Simulation summary

We ran r²SCAN on NiSnSb (P2₁/c, No. 14) and found that its net magnetization is 0.00 μB per atom.